First-principles data

DFT-HSE06 predicts that the (001) surface of ScZr2Bi in Cmcm (8.5 Å film) has an electronic DOS in a window of about ±0.2 eV centered on the Fermi energy of 0.739 states/eV per atom.